DFT results

[r2SCAN] Zr2GaB (space group R-3m, No. 166): calculated E_gap = 0.00 eV
[LDA] MnFe (space group P-3m1): density of states N(E) averaged over approximately EF ± 0.2 eV = 1.107 states/eV per atom